| Crystal | Space group | Method | Result |
|---|---|---|---|
| Fm-3m ScN(100) on a P21/c La2SiO5(010) substrate | - | r2SCAN+rVV10 with HSE06 band edges | valence band offset (film relative to the substrate) 2.90 eV; conduction band offset (film relative to the substrate) -2.42 eV |
| AgTi2NbTe6 | C2/m | DFT (r2SCAN) | calculated density 6.32 g/cm^3; E_compound − E_competing phases 70 meV/atom; atomisation energy per atom 3.82 eV/atom; density of states at the Fermi level 0.34 per eV per atom |